Crystal; Space group; Method; Remark; Highest-frequency Γ mode without LO–TO splitting [cm⁻¹]
Ag7Cu; Fmmm; GFN1-xTB (tight binding); without LO-TO splitting; 168